| Compound | Symmetry | Case | Functional | Distance from Ta to Ga (the nearest Ga) [Å] | Stretching force constant between Ta and Ga (the nearest Ga) [eV/Å²] |
|---|---|---|---|---|---|
| wurtzite GaN | P63mc | interstitial Ta, charge +3 | DFT (r2SCAN) | 2.43 | 15.7 |